DFT results

Within RPBE-D3//r2SCAN+rVV10, AlCl3/Si(100)-(2×1)-H (one H bonded to each dimer atom) (coverage 0.85 per nm², intact) (remark: not checked against measurements; counts from the monomer, though the vapour can be largely dimers) is found to have an adsorption energy (negative if bound) of -0.66 eV. the gas-phase ion-pair formation e⁻ + SiH3(OMe) → SiH2(OMe)⁺ + H⁻ + e⁻ was studied in CCSD(T)//ωB97X-D3(BJ) (remark: not checked against measurements), where its thermochemical threshold energy at 0 K equals 10.20 eV. Within PBEsol ΔSCF on HSE06 geometries, a Si atom (bonded to 3 Si at 2.34 to 2.35 Å and 1 Ge at 2.41 Å; 2.4 Å from the defect's centre; 6.0 Å into the Si0.75Ge0.25 from the Si0.75Ge0.25/SiO2 interface at the channel's lower face) at interstitial H (charge -1; 7.5 Å into the Si0.75Ge0.25 from the Si0.75Ge0.25/SiO2 interface at the channel's lower face) in a stack of HfO2/SiO2 on Si0.75Ge0.25(001) strained to Si (remark: atoms' shifts narrowly missed their lab check; one small model of the interface; the alloy is an ordered stand-in; the frozen core made Si's shifts 12% too large in test molecules) is found to have a core-level Si 2p binding-energy shift (relative to the same atom without the defect) of -0.25 eV, an initial-state part of the Si 2p shift (relative to the same atom without the defect) of -0.24 eV and a final-state (screening) part of the Si 2p shift (relative to the same atom without the defect) of -0.01 eV. Within DFT-PBEsol, sulfur as an impurity at the asymmetrical 70° (10 $\bar{6}$ $\bar{4}$ 1)//(8 $\bar{6}$ $\bar{2}$ $\bar{9}$) boundary in h.c.p. ruthenium (lowest-lying configuration found, 7.94 solute atoms nm⁻²) (remark: not checked against measurements; the solute changed the boundary's structure; a lower structure may exist) is found to have a segregation energy from its most stable site in bulk Ru (negative if bound) (mean per solute atom) of -2.92 eV.